Simulation summary

silicon, As–As defect pair (As_Si–As_Si) | HSE06 hybrid DFT (remark: shallow levels aren't counted) | highest stable charge: 2 e | lowest stable charge: 0 e
zircon-type hafnium silicate, O monovacancy (V_O) | HSE06 hybrid DFT (remark: shallow levels aren't counted) | highest stable charge: 2 e
wurtzite GaN (space group P63mc), Al on Ga's site next to Ca on Ga's site | HSE06 hybrid DFT (remark: shallow levels aren't counted) | highest stable charge: 1 e | lowest stable charge: -1 e
β-gallium oxide (space group C2/m), H–Zn defect pair (H_i–Zn_Ga) | HSE06 hybrid DFT (remark: shallow levels aren't counted) | highest stable charge: 1 e | lowest stable charge: 0 e